Simulation summary

- La3Sc (Imm2), (100) surface, 5.4 Å film: DFT-r2SCAN workfunction 2.81 eV
- Zr₃Ti₁₀Mo₂N₁₅ (No. 12), far pair: DFT (LDA) density of electronic states g(E) within roughly 0.4 eV on either side of the Fermi level 0.397 states/eV per atom
- WMoSeTe₃ (No. 6), 2D form, 3 layers: DFT (LDA) calculated electronic band gap 0.67 eV
- GaP (P3m1), Pb substituting for Ga, 1 in 18: DFT-PBE a 3.918 angstrom, cell parameter along the c axis 6.438 angstrom, mean dopant-site bond length (CN = 4) 2.670 angstrom, ΔV/V (per-atom volumes) 2.554 %